{"formula": "orthorhombic Gd₃VO₆", "sg": "Cmc2₁", "xc": "r²SCAN", "largest atomic magnetic moment [μ_B]": 6.85, "magnetic polarization J [T]": 0.00, "E(lowest non-FM order) − E(FM) [meV per magnetic atom]": -9}
{"formula": "tetragonal Zr₂Ge", "sg": "I4/mcm", "case": "(001) face", "xc": "r²SCAN", "WF [eV]": 4.18}
{"formula": "cubic Sr₃HgO", "sg": "Pm-3m", "case": "(211) face", "xc": "r²SCAN+rVV10", "WF [eV]": 2.63}
{"formula": "Ca2MnSi2O7", "sg": "P-421m", "case": "(101) surface", "xc": "r²SCAN", "surface energy σ [J/m²]": 1.08}
{"formula": "rhombohedral HgGaSbTe", "sg": "R3m", "case": "(11-20) face", "xc": "HSE06, as a correction to r²SCAN+rVV10", "ionization energy (HSE06) [eV]": 4.82, "HSE06 electron affinity of the most stable surface [eV]": 4.39}
{"formula": "chalcopyrite CdSiAs₂", "case": "temperature: 300, doping: 18", "xc": "scattering in proportion to the density of states in r²SCAN", "S (n_e = 10¹⁸ cm⁻³, T = 300 K, τ⁻¹ ∝ DOS) [uV/K]": -133, "thermoelectric power at a hole density of 10¹⁸ cm⁻³ and 300 K for a relaxation time inversely proportional to the density of states [uV/K]": 256}
{"formula": "monoclinic Zn₁₂Ti₂₃GeO₆₀", "sg": "Cm", "xc": "r²SCAN", "formation enthalpy [eV/atom]": -2.75}
{"formula": "TaNb15B16", "sg": "Cmm2", "xc": "r²SCAN", "net magnetization [μ_B/atom]": 0.00}
{"formula": "orthorhombic KBaVO₄", "sg": "Pnma", "xc": "DD-r²SCANH with spin-orbit coupling", "DD-r²SCANH E_g(min. direct) − E_g(fundamental) [eV]": 0.02}
{"formula": "monoclinic Ba₂ZnSi₂O₇", "sg": "C2/c", "case": "(110) face", "xc": "band alignment in G0W0 (on r²SCAN's bands)", "remark": "about 2.8 eV more on a face of like energy", "electron injection barrier from CdTe at the most stable face (G0W0) [eV]": 3.02}
{"formula": "orthorhombic NaZr₃N₄", "sg": "Cmmm", "case": "(021) face", "xc": "r²SCAN", "r2SCAN-calculated energy of nondissociative adsorption of NH₃ [eV]": -0.77}
{"formula": "Th31Zr", "sg": "Pm-3m", "xc": "GGA-PBEsol", "bulk modulus [GPa]": 62}